DFT results

Pt₅RuNi₅Co (space group No. 47) by r2SCAN meta-GGA → largest atomic moment 2.24 μB, magnetisation 0.78 T, size of the spin polarisation at Fermi level 62 %, lead of parallel spins over the best other order 44 meV per magnetic atom